First-principles data

compound & symmetry & case & theory & mean outward displacement of first-shell atoms from the defect site [Å] & largest atomic shift in the host crystal [Å] \\
\hline
In4GaAl3P8 & Pm & neutral Al vacancy (site 1 of 3), 32-atom cell & r2SCAN & 0.028 & 0.387 \\